DFT (r2SCAN) predicts that an O atom (neighbours Ga at 1.85 Å (which has 4 O), Ga at 1.88 Å (4 O), In at 2.23 Å (5 O); 2.75 Å from the defect) at interstitial H (charge -1; as H on metal; nearest metals In at 1.7 Å, Ga at 2.7 Å, Zn at 3.0 Å, Zn at 3.3 Å and Ga at 3.5 Å) in low-density amorphous InGaZnO4 (5.24 g/cm³) (remark: such values missed their lab check; a learned potential made the glass; usually not the lowest form at this charge) has a ¹⁷O quadrupolar coupling constant C_Q of 5.57 MHz and an EFG asymmetry parameter η of 0.64.